Calculated properties

| Crystal | Symmetry | Case | Method | Remark | Result |
|---|---|---|---|---|---|
| Ir3TaLa2Si4 | P-4m2 | tungsten dopant on a tantalum site (W_Ta), site fraction 1/4 | r2SCAN+SOC | - | density of electronic states g(E) within roughly 0.4 eV on either side of the Fermi level 0.561 states/eV per atom |
| Co2Rh2Ru | P3m1 | gold dopant on a cobalt site (Au_Co) (next to 9 Co and 3 Rh), 25% Au doping | WC | - | density of electronic states g(E) within roughly 0.4 eV on either side of the Fermi level 1.240 states/eV per atom; spin polarization near EF -8.99 %; total spin moment per cell 4.925 μB; maximum local spin moment 1.720 μB |
| Y5LaAs6 | C2/m | - | N12 | - | density of electronic states g(E) within roughly 0.4 eV on either side of the Fermi level 0.135 states/eV per atom |
| ordered Ge1.75Si0.25C | P3m1 | - | r2SCAN+SOC | - | density of electronic states g(E) within roughly 0.4 eV on either side of the Fermi level 0.166 states/eV per atom |
| PtMn2Ge | P4/mmm | indium dopant on a germanium site (In_Ge), site fraction 1/8 | DFT-PBEsol | - | density of electronic states g(E) within roughly 0.4 eV on either side of the Fermi level 0.708 states/eV per atom; spin polarization near EF -14.71 %; total spin moment per cell 41.42 μB; maximum local spin moment 2.735 μB |
| V4CaO10 | Pm | chromium dopant on a vanadium site (Cr_V) (site 2 of 4), site fraction 1/8 | DFT-HSE06 | - | density of electronic states g(E) within roughly 0.4 eV on either side of the Fermi level 0.026 states/eV per atom; spin polarization near EF 39.14 %; total spin moment per cell 1 μB; maximum local spin moment 0.906 μB |
| BiY2O2 | I4/mmm | - | DFT (LDA) | - | density of electronic states g(E) within roughly 0.4 eV on either side of the Fermi level 0.122 states/eV per atom |
| Al4NiRh2Ru | Amm2 | - | SOGGA | - | density of electronic states g(E) within roughly 0.4 eV on either side of the Fermi level 0.323 states/eV per atom |
| InMgCa | I4/mmm | neutral oxygen interstitial (O_i), calculated in a cell of 30 atoms | DFT-HSE06 | - | density of electronic states g(E) within roughly 0.4 eV on either side of the Fermi level 0.526 states/eV per atom |
| Al9Y2Ca | R-3m | - | DFT-r2SCAN | - | density of electronic states g(E) within roughly 0.4 eV on either side of the Fermi level 0.424 states/eV per atom |
| Sc4Sb2PS | P2/m | neutral antimony vacancy defect (Vac_Sb) (site 1 of 2), calculated in a cell of 32 atoms | DFT-r2SCAN | - | density of electronic states g(E) within roughly 0.4 eV on either side of the Fermi level 0.406 states/eV per atom |
| Pd2Ca3 | R-3 | lanthanum dopant on a calcium site (La_Ca) (14-fold site), site fraction 1/18 | DFT-HSE06 | - | density of electronic states g(E) within roughly 0.4 eV on either side of the Fermi level 0.371 states/eV per atom |
| Al7Ag4Ca3 | P-1 | neutral calcium vacancy defect (Vac_Ca) (17-fold site), calculated in a cell of 28 atoms | DFT-r2SCAN | - | density of electronic states g(E) within roughly 0.4 eV on either side of the Fermi level 0.347 states/eV per atom |
| Y6GeP2Se3 | P-1 | - | DFT-r2SCAN | - | density of electronic states g(E) within roughly 0.4 eV on either side of the Fermi level 0.275 states/eV per atom |
| CuNiSr2Sb2 | P-6m2 | neutral nickel vacancy defect (Vac_Ni), calculated in a cell of 24 atoms | DFT-PBEsol | doubtful | density of electronic states g(E) within roughly 0.4 eV on either side of the Fermi level 0.440 states/eV per atom |
| CdCu2Ca5 | I4/mcm | - | DFT (LDA) | - | density of electronic states g(E) within roughly 0.4 eV on either side of the Fermi level 0.715 states/eV per atom |
| IrMn2Hf3 | P4/mmm | molybdenum dopant on a hafnium site (Mo_Hf) (next to 6 Hf and 8 Mn), 8.33% Mo doping | DFT-r2SCAN | - | density of electronic states g(E) within roughly 0.4 eV on either side of the Fermi level 0.622 states/eV per atom; total spin moment per cell 0.000 μB; maximum local spin moment 0.000 μB |
| AlZr3C | Cmcm | hafnium dopant on a zirconium site (Hf_Zr) (15-fold site), site fraction 1/18 | BEEF-vdW | - | density of electronic states g(E) within roughly 0.4 eV on either side of the Fermi level 0.707 states/eV per atom |
| AlZnBaSi2 | I-4m2 | cobalt dopant on a silicon site (Co_Si), 25% Co doping | DFT-r2SCAN | - | density of electronic states g(E) within roughly 0.4 eV on either side of the Fermi level 0.428 states/eV per atom |
| MoNbSi2C4 | P3m1 | tantalum dopant on a molybdenum site (Ta_Mo), site fraction 1/4 | DFT-HSE06 | - | density of electronic states g(E) within roughly 0.4 eV on either side of the Fermi level 0.269 states/eV per atom |
| Hf4C3S | P63/mmc | neutral carbon vacancy defect (Vac_C) (site 1 of 2), calculated in a cell of 48 atoms | DFT-r2SCAN | - | density of electronic states g(E) within roughly 0.4 eV on either side of the Fermi level 0.271 states/eV per atom |
| Fe5Al8 | I-43m | Hf substituting for Al (12-fold site), 1 in 16 | BEEF-vdW | - | density of electronic states g(E) within roughly 0.4 eV on either side of the Fermi level 0.628 states/eV per atom; spin polarization near EF -49.02 %; total spin moment per cell 14.77 μB; maximum local spin moment 1.895 μB |
| Zr4AlGe7 | C2 | neutral Al-on-Ge antisite (site 5 of 5), 48-atom cell | DFT-PBEsol | doubtful: it relaxed to a cell whose proportions differ from the given one's by over 8% | density of electronic states g(E) within roughly 0.4 eV on either side of the Fermi level 0.239 states/eV per atom |
| Sn8La2Mg | Cmmm | germanium dopant on a tin site (Ge_Sn) (site 2 of 3), site fraction 1/24 | HSE12s | - | density of electronic states g(E) within roughly 0.4 eV on either side of the Fermi level 0.443 states/eV per atom |
| Ti6CSb | R-3 | bismuth dopant on an antimony site (Bi_Sb), site fraction 1/4 | SG4 | - | density of electronic states g(E) within roughly 0.4 eV on either side of the Fermi level 0.851 states/eV per atom |
| NbW2TiSe8 | P-6m2 | molybdenum dopant on a tungsten site (Mo_W), site fraction 1/8 | DFT-r2SCAN | doubtful: the cells may differ in a second way, such as a distortion that only some of them made, so their differences needn't come from the stated change | density of electronic states g(E) within roughly 0.4 eV on either side of the Fermi level 0.314 states/eV per atom |
| CuPdO2 | R-3m | - | DFT-PBEsol | - | density of electronic states g(E) within roughly 0.4 eV on either side of the Fermi level 0.767 states/eV per atom |
| NbZr3C4 | Cmmm | neutral carbon vacancy defect (Vac_C) (next to 1 Nb and 5 Zr), calculated in a cell of 32 atoms | DFT (LDA) | - | density of electronic states g(E) within roughly 0.4 eV on either side of the Fermi level 0.256 states/eV per atom |
| Al2Fe6B | P-62m | neutral antisite iron on the aluminum sublattice (Fe_Al), calculated in a cell of 27 atoms | vdW-DF2 | - | density of electronic states g(E) within roughly 0.4 eV on either side of the Fermi level 0.914 states/eV per atom; spin polarization near EF -23.85 %; total spin moment per cell 35.74 μB; maximum local spin moment 2.097 μB |
| GaHf5Sb3 | P63/mcm | tin dopant on an antimony site (Sn_Sb), site fraction 1/12 | optB88-vdW | - | density of electronic states g(E) within roughly 0.4 eV on either side of the Fermi level 0.423 states/eV per atom |
| Fe3Ge | Pm-3m | indium dopant on an iron site (In_Fe), site fraction 1/24 | DFT-PBEsol | - | density of electronic states g(E) within roughly 0.4 eV on either side of the Fermi level 1.007 states/eV per atom; spin polarization near EF -51.95 %; total spin moment per cell 45.58 μB; maximum local spin moment 2.210 μB |
| ZnTa2BrCl5 | Cm | - | vdW-DF2 | doubtful: the average over energy may be far from the value at the Fermi level itself, and can even change the other way | density of electronic states g(E) within roughly 0.4 eV on either side of the Fermi level 0.313 states/eV per atom |